First-principles data

| Compound | Space group | System | Theory | Remark | Formation energy E_f [eV] |
|---|---|---|---|---|---|
| Y₆RuSb₂ | P-62m | neutral Y monovacancy (12-fold site), 27-atom host supercell, chemical potentials taken from the elemental phases | PET-OMAD-S (machine-learned potential) | - | 1.99 |
| ordered Ta₁.₇₅Nb₀.₂₅N | P3m1 | neutral Ta monovacancy (site 1 of 7), 48-atom host supercell, chemical potentials taken from the elemental phases | HSE06 | doubtful: it includes the strain energy of another functional's geometry | 2.60 |
| Zr₂MoRh | Fm-3m | neutral Zr on the Rh site, 32-atom host supercell, chemical potentials taken from the elemental phases | LAK | doubtful: it includes the strain energy of another functional's geometry | 2.54 |
| BeCdGe₂As₄ | I-4 | neutral Ge on the As site, 32-atom host supercell, chemical potentials taken from the elemental phases | SG4 | doubtful: it includes the strain energy of another functional's geometry | 0.74 |